First-principles data

Q: What does LDA give for m-phase ZrO<sub>2</sub> (P21/c) containing scandium at 3.12% and vanadium at 3.12% of all cations (fully relaxed Zr<sub>30</sub>ScVO<sub>64</sub> supercell, one special quasi-random structure)?
A: The ε<sub>r</sub>^S (static, mean) is 20.7, the smallest eigenvalue of the static ε<sub>r</sub> tensor at zero strain change is 16.5, the intermediate principal component of the static permittivity tensor (clamped) is 21.9 and the largest principal low-frequency dielectric constant, clamped (fixed strain) is 23.9.

Q: What does HSE06 ΔSCF on r2SCAN geometries give for a gallium–hydrogen defect pair (Ga<sub>Ge</sub>–H<sub>i</sub>) in diamond-cubic Ge (Fd-3m) (at the measured lattice, charge 0, atom: Ge with 1 Ga at 2.40 Å and 3 Ge at 2.44 Å, 2.4 Å from the defect) (remark: such values missed their lab check; one k-point can split like atoms by about 0.3 eV)?
A: The Ge 2p core-level binding energy shift from the defect-free crystal is -0.26 eV.

Q: What does RPBE give for Si at the Al/TiN coincidence phase boundary with (111) planes facing each other and Ti-terminated TiN (one solute atom per 0.90 nm², with TiN strained -1.7% and -1.7% to fit a 13:12 surface-cell match at 16.1° rotation) (remark: not checked against measurements; an idealized interface, with no sites tried inside the TiN)?
A: The E<sub>seg</sub> at the most favorable segregation site, relative to a substitutional site in bulk Al (negative if bound) is -0.50 eV.

Q: What does PBEsol give for the W monomer on Ru(0001) with a quarter of the first-layer atoms replaced by Ta (remark: the same calculation in r2SCAN+rVV10 missed its lab check on metal adatoms; the added element's arrangement is assumed)?
A: The E<sub>b</sub> of the adatom relative to the free atom (negative = bound) is -8.138 eV.

Task: estimate the r²SCAN result for a Ga atom (bonded to 5 O; 3.22 Å from the defect) at an O vacancy holding one H (charge +1; as H on metal; the missing O was bonded to 3 Ga; nearest metals Ga at 1.7 Å, Ga at 2.0 Å, Ga at 2.7 Å, Zn at 3.2 Å and Zn at 3.2 Å) in non-crystalline Ga-Zn oxide of metal composition Ga:Zn = 1:1 (remark: not checked against measurements; a learned potential made the glass; without the cell's charged background, about 0.2 eV higher per unit of positive charge; with the core hole its sign may differ).
Answer: Ga 1s XPS binding energy shift (initial-state approximation) referenced to the mean of all Ga sites in the defect-free film -0.12 eV and change in the atom's initial-state Ga 1s binding energy on introducing the defect -0.21 eV

Task: estimate the HSE06 + Boltzmann transport with a constant mean free path result for Ga<sub>4</sub>Ni<sub>4</sub>Ca<sub>3</sub> (I-43m) (crystal structure from r2SCAN) (remark: the same calculation in r2SCAN missed its lab check).
Answer: ordinary R<sub>H</sub> (295 K, B → 0) -3.48 ×10⁻¹⁰ m³/C

Q: What does RPBE//r2SCAN+rVV10 give for the reaction H* + H* → H2(g) (recombinative desorption) at neighbouring atoms of two dimers in one row (Si-H and Si-H) on otherwise clean Si<sub>0.5</sub>Ge<sub>0.5</sub>(001)-(2×1) coherently strained to Si (−2.0% strain) (2.36 nm² simulation cell) (remark: not checked against measurements; one random arrangement of the alloy)?
A: The energy change of reaction, final state = separated products is 1.31 eV and the energy change of reaction up to the adsorbed products is 1.45 eV.

Q: What does r²SCAN give for wz-AlN with a cation-site La concentration of 8.33% ((0001) film, 0% epitaxial strain, one Al<sub>44</sub>La<sub>4</sub>N<sub>48</sub> SQS supercell) (remark: not checked against measurements)?
A: The static relative permittivity ε<sub>r</sub> normal to c at constant strain is 9.46 and the clamped static relative permittivity along the c axis is 11.35.

Q: What does r2SCAN+rVV10 give for wz-GaN with a cation-site Sb concentration of 8.33% (fully relaxed, single Ga<sub>44</sub>Sb<sub>4</sub>N<sub>48</sub> SQS, single domain) (remark: this method missed its lab check)?
A: The piezoelectric strain constant d<sub>33</sub> is 0.5 pm/V, the piezoelectric strain constant d<sub>31</sub> is -0.1 pm/V, the piezoelectric strain constant d<sub>15</sub> is -3.2 pm/V and the effective d33,f of a film clamped by its substrate, along c is 0.45 pm/V.

Q: What does RPBE//r2SCAN+rVV10 give for the reaction GeH3Cl(g) → GeH3* + Cl* (dissociative adsorption) at two bonded surface atoms (bare Si and bare Si) on otherwise hydrogen-covered silicon (110) surface (1.25 nm² simulation cell) (remark: not checked against measurements)?
A: The E<sub>ads</sub> before reaction (negative = bound) is 0.13 eV and the reaction energy relative to the separated reactants is -1.85 eV.

Q: What does r2SCAN ΔSCF give for an O atom (neighbours Ga at 1.86 Å (which has 3 O), In at 2.13 Å (5 O), In at 2.21 Å (5 O); 1.88 Å from the defect) at an O vacancy holding one H (charge -1; as H on metal; the missing O was bonded to 3 In and 1 Ga; nearest metals Ga at 1.3 Å, In at 1.7 Å, In at 2.6 Å, In at 2.6 Å and In at 3.7 Å) in non-crystalline In-Ga oxide of metal composition In:Ga = 3:1 (remark: not checked against measurements; a learned potential made the glass; metals trap two of the electrons, and in HSE06 such forms are almost never as stable as charge +1; without the cell's charged background, about 0.2 eV higher per unit of positive charge)?
A: The O 1s core-level shift (CLS) from the mean O binding energy in the pristine film is -0.59 eV.

Q: What does r²SCAN give for an O vacancy with 2 of its neighboring O swapped for 2 N, near the a-HfO<sub>2</sub>/a-In<sub>2</sub>O<sub>3</sub> interface (0.0 Å deep in a-HfO<sub>2</sub>, measured from interface 1) (remark: one site in one model; the defect moves or rebonds away from this site; includes a wider rearrangement of the stack; an unsure charge correction; the same calculation in HSE06 missed its lab check)?
A: The +4/+3 trap level above the valence band edge of amorphous In<sub>2</sub>O<sub>3</sub> is 0.77 eV.

Q: What does HSE06 give for amorphous indium gallium zinc oxide (In:Ga:Zn = 1:3:2 in atomic ratio) with interstitial hydrogen (mean over 7 sites with 1 In and 1 Zn nearby) (remark: a learned potential made the glass; probably too shallow; leaves out levels buried in the valence band)?
A: The occupied H single-particle level referenced to the conduction band edge, charge -1 is -2.33 eV.

Q: What does r²SCAN give for Re on Ta's site in amorphous Ta2N (mean over sites) (remark: not checked against measurements; a learned potential made the glass; sites were chosen for an easy hop of the host's atom)?
A: The binding energy of the solute–V_Ta pair at neighbouring sites (positive = bound) is -0.11 eV, the vacancy-mediated migration barrier into an adjacent Ta vacancy is 0.53 eV and the activation energy offset from tantalum self-diffusion by vacancy hopping (migration energy difference minus vacancy binding energy) is -0.03 eV.

Task: estimate the r²SCAN result for an arsenic–magnesium defect pair (As<sub>Si</sub>–Mg<sub>Si</sub>) in 4H-SiC (4H polytype, charge +1, Cs symmetry, atom: the defect's Mg, with 4 C as neighbours).
Answer: on-site IFC along the stiffest principal axis (rest of the lattice fixed) 12.4 eV/Å², self-force constant along the middle principal axis with the rest of the lattice frozen 10.9 eV/Å² and smallest eigenvalue of the on-site force-constant matrix with all other atoms held fixed 9.83 eV/Å²

Q: What does ωB97M-V//PBE0-D3(BJ) give for the gas-phase reaction Se(NHMe)2 → SeH(NHMe) + HN=CH2 (remark: not checked against measurements)?
A: The heat of reaction at 298 K (ΔH, negative if exothermic) is 67.9 kJ/mol, the Gibbs free energy of reaction at 298 K and 1 bar is 17 kJ/mol, the Gibbs free energy of reaction at 500 K and 1 bar is -18 kJ/mol and the Gibbs free energy of reaction at 700 K and 1 bar is -52 kJ/mol.

Task: estimate the LDA result for wurtzite Al<sub>0.75</sub>Sc<sub>0.25</sub>N with Be on 8.33% of the cation sites and O on 8.33% of the anion sites (fully relaxed, single Al<sub>32</sub>Sc<sub>12</sub>Be<sub>4</sub>N<sub>44</sub>O<sub>4</sub> SQS, single domain) (remark: not checked against measurements).
Answer: elastic constant C<sub>11</sub> 286 GPa, elastic constant C<sub>12</sub> 131 GPa, elastic constant C<sub>13</sub> 118 GPa, elastic constant C<sub>33</sub> 208 GPa and elastic constant C<sub>44</sub> 98 GPa

Q: What does r2SCAN+rVV10 give for the reaction O(surface) + F2(g) → 2 F(surface) + 1/2 O2(g) on surface obtained from bare a-InGaZnO<sub>4</sub> by exchanging 1.7 O per nm² for 2 F apiece (in-plane supercell area: 1.16 nm2) (remark: not checked against measurements; one patch of a glass that a learned potential made)?
A: The ΔE<sub>r</sub> averaged over coverage from 0 to this value is -5.27 eV.

Q: What does HSE06-D3(BJ)//r2SCAN+rVV10 give for the reaction La* + 3 F* + PMe3(g) → La vacancy + LaF3(PMe3)(g) at a top La atom (originally bonded to 9 F) on LaF3(0001) (1.33 nm² cell) (remark: not checked against measurements)?
A: The net reaction energy per atom removed is 4.94 eV.

Task: estimate the PBEsol on r2SCAN+rVV10 geometries result for an M-phase (P21/c) Hf<sub>0.5</sub>Zr<sub>0.5</sub>O<sub>2</sub> (111) film with 3 layers of metal ions and vacuum on both sides (ordering: alternating Hf/Zr planes, surface substitution: O → 2 F, substitutions per face per cell: 4, cell area: 49 Å²) (remark: not checked against measurements).
Answer: specific surface energy (mean of both faces, relative to the crystal and free HF and H2O at 0 K) -0.71 J/m2, formation energy relative to bulk monoclinic P21/c and gas-phase HF and H<sub>2</sub>O at 0 K -364.5 meV per cation, ΔE<sub>rxn</sub> per O exchanged for 2 F (clean-slab reference, HF consumed, H<sub>2</sub>O formed, negative if favored) -1.558 eV and magnitude of the vacuum-level step across the film 0.03 eV

Q: What does TASK give for an O vacancy near the interface of amorphous SiO2 on amorphous InGaZnO4 (model 2) (3.4 Å into the amorphous InGaZnO4 from interface 2) (remark: one site in one model; includes a wider rearrangement of the stack; a lower structure may be missing; the same calculation in HSE06 missed its lab check)?
A: The +2/0 trap level above the valence band edge of amorphous InGaZnO<sub>4</sub> is 1.36 eV.

Task: estimate the ωB97X-D3(BJ) result for the reaction of AlH(CH<sub>3</sub>)<sub>2</sub> with N<sub>2</sub>H<sub>4</sub> to form Al(NH<sub>2</sub>NH)(CH<sub>3</sub>)<sub>2</sub> and H<sub>2</sub> in the gas phase.
Answer: d(Al–N) of the new bond in the first product 1.84 angstrom, Mayer bond order of the new Al-N bond in the first product 1.37, partial atomic charge (Hirshfeld) on Al in product 1 0.52 e, distance between the two newly bonded H atoms in the second product 0.76 angstrom and bond order (Mayer) of the H-H bond created in the second product 1.00

Task: estimate the DD-r2SCAN result for Mg on Hf's site in monoclinic HfO2 (P21/c) (net spin 0 μB at charge 0 and 1 μB at charge -1) (remark: one charge is never the lowest (negative U); from an extrapolated curve; such values missed their lab check).
Answer: Franck–Condon shift d<sub>FC</sub> in charge state 0, from the geometry of charge state -1 2.82 eV

Q: What does HSE06 give for an aluminum–vacancy defect pair (Al<sub>Ga</sub>–V<sub>Ga</sub>) in hexagonal GaN (charge -2, spin 1/2, about C1 symmetry, nucleus: N with 3 Ga at 1.92 to 1.93 Å, with the most spin)?
A: The ¹⁴N HFC principal value A<sub>ii</sub> (lowest in magnitude) is -0.68 MHz, the ¹⁴N HFC principal value A<sub>ii</sub> (second largest in magnitude) is -0.74 MHz, the largest-magnitude principal value of the ¹⁴N hyperfine tensor is 116 MHz and the core contribution to A<sub>iso</sub>(¹⁴N) is -39.5 MHz.